Computed values

| Crystal | Symmetry | Theory | Remark | ΔHf [eV atom⁻¹] |
|---|---|---|---|---|
| As5B4Ga | Cm | AM05 | doubtful: it includes the strain energy of another functional's geometry | 0.0 |
| Pb3Se6Sn2 | C2 | PET-MAD-S 1.6 (machine-learned potential) | - | -0.5 |